{"formula": "RbMnVBr6", "sg": "P312", "case": "(11-20) surface, 6.7 Å film", "xc": "HSE", "electron affinity (EA) [eV]": 4.73}
{"formula": "Ti2GaN", "sg": "R3m", "case": "(11-20) surface, 8.9 Å film", "xc": "HSE", "vacuum work function [eV]": 3.17}
{"formula": "Au2AgZn", "sg": "P4/mmm", "xc": "WC", "remark": "doubtful: it includes the strain energy of another functional's geometry", "ΔE_f [eV per atom]": -0.16}
{"formula": "AuNbZr6", "sg": "C2/m", "case": "point defect Ga_Au, substituted fraction x = 1/4", "xc": "GGA-PBEsol", "density of states N(E) averaged over approximately E_F ± 0.4 eV [states/eV per atom]": 1.196}
{"formula": "MoTa7", "case": "(100) surface slab, film thickness ~9 Å, {110}-oriented with respect to the parent cubic axes, W in place of the outermost Mo", "xc": "r²SCAN", "density of states N(E) averaged over approximately E_F ± 0.2 eV [states/eV per atom]": 1.116}
{"formula": "Co3VZr2", "sg": "P6_3/mmc", "xc": "vdW-DF3-opt1", "density of states N(E) averaged over approximately E_F ± 0.4 eV [states/eV per atom]": 1.117}
{"formula": "RuZnZr2", "sg": "P4/mmm", "xc": "r²SCAN", "unit cell dimension a [Å]": 3.274, "lattice constant c [Å]": 6.666, "volumetric mass density [g/cm3]": 8.111, "average nearest-neighbor distance ⟨d_NN⟩ [Å]": 2.840, "closest atom–atom distance [Å]": 2.827}
{"formula": "InNTi2(11-20)", "sg": "R3m", "case": "7.6 Å thin film", "xc": "DFT-LDA", "density of states N(E) averaged over approximately E_F ± 0.2 eV [states/eV per atom]": 0.785}
{"formula": "O6OsSr2", "sg": "P-3", "case": "point defect Vac_O^0, 27-atom cell, chemical potentials of the pure elements", "xc": "r²SCAN", "E_form [eV]": 1.08}
{"formula": "indium bismuthide", "sg": "P4/nmm", "case": "point defect S_Bi, substituted fraction x = 1/16", "xc": "HSE", "substitution energy [eV]": -0.57}
{"formula": "Na2Cu2CrTe4", "sg": "C2/m", "case": "(010) surface, 4.0 Å film", "xc": "HSE", "density of states N(E) averaged over approximately E_F ± 0.2 eV [states/eV per atom]": 0.250, "spin polarization P close to the Fermi level [%]": 94.01, "maximum local spin moment [Bohr magnetons]": 3.413}
{"formula": "AcCl4K", "sg": "P4/mmm", "xc": "PET-OMat-S (machine-learned potential)", "incompressibility [GPa]": 26}
{"formula": "NbW3S6Se2", "sg": "Imm2", "case": "neutral W vacancy (next to 3 S and 3 Se), 24-atom cell", "xc": "r²SCAN", "density of states N(E) averaged over approximately E_F ± 0.4 eV [states/eV per atom]": 0.355}
{"formula": "Cu2NbZr3", "sg": "P4/mmm", "case": "point defect Vac_Cu^0, supercell size: 24 atoms", "xc": "r²SCAN", "mean radial displacement of the defect's first coordination shell (positive outward) [Å]": -0.052, "largest displacement of a host atom [Å]": 0.078}
{"formula": "MgZnGa", "sg": "C2/m", "case": "(001) surface, 14.8 Å film", "xc": "DFT-LDA", "density of states N(E) averaged over approximately E_F ± 0.2 eV [states/eV per atom]": 0.302}
{"formula": "V4GeSiN2", "sg": "P-6m2", "case": "(11-20) surface, 7.3 Å film", "xc": "HSE12s", "computed bandgap energy [eV]": 0.00}
{"formula": "Be5S8Te2Zn5", "sg": "Cm", "case": "point defect Te_i^0, supercell size: 40 atoms", "xc": "HSE", "computed max. energy gap near E_F [eV]": 1.748, "computed energy gap between occupied and unoccupied states [eV]": 1.748}
{"formula": "Fe5Sn", "sg": "P-3m1", "xc": "GGA-PBEsol", "lowest q = 0 optical phonon frequency ν_opt (minus sign if imaginary) [cm^-1]": 148.6}
{"formula": "PPdSr", "sg": "Amm2", "xc": "GGA-PBEsol", "mean atomic volume [A^3/atom]": 21.4}
{"formula": "Rh2Pd", "sg": "P-3m1", "case": "(0001) surface, 6.6 Å film", "xc": "r²SCAN", "average nearest-neighbor distance ⟨d_NN⟩ [Å]": 2.686, "film thickness t from the outermost nuclear positions [Å]": 4.364, "closest atom–atom distance [Å]": 2.686}
{"formula": "AlLa3Mg(001)", "sg": "Cmcm", "case": "8.2 Å thin film", "xc": "HSE", "computed bandgap energy [eV]": 0.00}
{"formula": "Al2FeSc(110)", "sg": "P4/mmm", "case": "6.2 Å thin film", "xc": "GGA-PBEsol", "magnetic moment per atom [Bohr magnetons per atom]": 0.43}
{"formula": "Hg4SSe11Te4Zn12", "sg": "Cm", "xc": "HSE", "unit cell dimension a [Å]": 14.53, "unit-cell edge length b [Å]": 8.359, "lattice constant c [Å]": 13.85}
{"formula": "CoCu4Pt5(110)", "sg": "P4/mmm", "case": "7.7 Å thin film", "xc": "HSE", "vacuum work function [eV]": 5.09}
{"formula": "YSeF", "sg": "P4/nmm", "case": "(101) surface, 10.1 Å film", "xc": "HSEsol", "electron affinity (EA) [eV]": 2.33}
{"formula": "Pb4S5Sn(110)", "sg": "I4/m", "case": "13.1 Å thin film", "xc": "GGA-PBEsol", "electron affinity (EA) [eV]": 3.49}
{"formula": "Br6Hg2KNa(11-20)", "sg": "R-3", "case": "14.2 Å thin film", "xc": "r²SCAN", "electron affinity (EA) [eV]": 4.06}
{"formula": "Sc3Pd2Zn", "case": "(110) film, about 9 Å thick, with Au for the outermost Pd", "xc": "GGA-PBEsol", "average nearest-neighbor distance ⟨d_NN⟩ [Å]": 2.787, "height difference Δz between the highest and lowest atoms [Å]": 7.216, "minimum distance d_min from a substitution site to any atom in the rest of the slab [Å]": 2.745}
{"formula": "copper sulfate", "sg": "P2_1/m", "case": "2D form, 2-layer slab", "xc": "HSE06+D3(BJ)", "remark": "not the ground state", "electron affinity (EA) [eV]": 5.62}
{"formula": "AgInSeTe", "sg": "Cc", "case": "(010) surface, 4.4 Å film", "xc": "GGA-PBEsol", "ionization potential [eV]": 5.68}
{"formula": "BaIn2PdPt", "sg": "P4/nmm", "case": "point defect Ba_i^0, supercell size: 30 atoms", "xc": "r²SCAN", "largest displacement of a host atom [Å]": 1.311}
{"formula": "stannite copper cadmium germanium selenide", "case": "point defect P_Se, substituted fraction x = 1/16", "xc": "MACE-MPA-0+D3(BJ) (machine-learned potential)", "substitution energy [eV]": 0.69}